Simulation summary

BiCrO5Si (space group C2/c) by PBEsol => largest atomic moment 2.18 μB, magnetisation 0.00 T, lead of parallel spins over the best other order -29 meV per magnetic atom
CuLa2O6Sn (space group P21/c) by r2SCAN => largest atomic moment 0.54 μB, magnetisation 0.00 T, lead of parallel spins over the best other order -110.3 meV per magnetic atom